First-principles data

According to r²SCAN+rVV10 + transition-state theory with a kT/h prefactor, a trivalent silicon defect bonded to three oxygen atoms near the interface of SiO$_{2}$ on the polar faces of 4H-SiC (4.6 Å into the amorphous SiO2 from interface 1, the Si face, (0001), of 4H-SiC against SiO2, total charge 0, reaction: Si-H + H2O → Si-OH + H2) (remark: one path at one site in one model; not checked against measurements) has a base-10 logarithm of the zero-point-corrected forward rate in s⁻¹ at 125 °C of -8.3, a base-10 logarithm of the zero-point-corrected forward rate in s⁻¹ at 400 °C of 0.6, a log10 of the ZPE-corrected reverse rate constant in s⁻¹ at 125 °C of -20.3 and a log10 of the ZPE-corrected reverse rate constant in s⁻¹ at 400 °C of -6.5. According to RPBE + transition-state theory with a kT/h prefactor, a near-interface Si dangling bond with two O and one Si back-bonds at SiO$_{2}$ on Si(001) (model 2) (0.9 Å into the amorphous SiO2 from interface 1, total charge 0, reaction: Si-H → bare Si + H on a nearby anion) (remark: one path at one site in one model; a route with other bond changes is lower; the same calculation in HSE06 missed its lab check) has a base-10 logarithm of the zero-point-corrected forward rate in s⁻¹ at 125 °C of -27.5, a base-10 logarithm of the zero-point-corrected forward rate in s⁻¹ at 400 °C of -10.8, a log10 of the ZPE-corrected reverse rate constant in s⁻¹ at 125 °C of 2.8 and a log10 of the ZPE-corrected reverse rate constant in s⁻¹ at 400 °C of 7.2. At the r²SCAN + transition-state theory with a kT/h prefactor level, an O vacancy near the interface of monoclinic HfO2(001) on amorphous SiO2 (0.2 Å into the monoclinic HfO2 from interface 1, total charge 0, reaction: the O vacancy + H2 → 2 H on its cations) (remark: one path at one site in one model; not checked against measurements) shows a base-10 logarithm of the zero-point-corrected forward rate in s⁻¹ at 125 °C of 2.9, a base-10 logarithm of the zero-point-corrected forward rate in s⁻¹ at 400 °C of 7.2, a log10 of the ZPE-corrected reverse rate constant in s⁻¹ at 125 °C of -7.3 and a log10 of the ZPE-corrected reverse rate constant in s⁻¹ at 400 °C of 1.2. According to RPBE + transition-state theory with a kT/h prefactor, Ge dangling bond back-bonded to two Ge and one O near the GeO$_{2}$/Ge(001) interface (0.9 Å into the Ge from interface 1, total charge 0, reaction: Ge-H + HF → Ge-F + H2) (remark: one path at one site in one model; not checked against measurements) has a base-10 logarithm of the zero-point-corrected forward rate in s⁻¹ at 125 °C of -3.1, a base-10 logarithm of the zero-point-corrected forward rate in s⁻¹ at 400 °C of 3.7, a log10 of the ZPE-corrected reverse rate constant in s⁻¹ at 125 °C of -5.5 and a log10 of the ZPE-corrected reverse rate constant in s⁻¹ at 400 °C of 2.2.